Formula, Case, Method, Remark, 298 K enthalpy referenced to the isolated reactants [kJ mol⁻¹]
complex of NiH(CH2CHCH2) with GeH3CH2CHCH2 formed when Ni(CH2CHCH2)2 and GeH4 exchange ligands in the gas phase, in the singlet electronic state, ωB97M-V//ωB97X-D3(BJ), not checked against measurements, 5.2